Simulation summary

With PBEsol on r2SCAN+rVV10 geometries, we obtain for a short-circuited Pt(001)/PbTiO3(001)/Pt(001) capacitor with a tetragonal P4mm film (9 cation planes thick, ending in TiO2, fcc Pt strained to fit the film, abrupt single-domain model) (remark: the same calculation in r2SCAN+rVV10 missed its lab check; the film is so thin that its interfaces distort its middle; a band edge is near the Fermi level in r2SCAN+rVV10, so carriers may spill into the film; includes any change in the interface's bonding) a change in the electron barrier on polarization switching (pointing away from the electrode minus toward it) of 0.61 eV.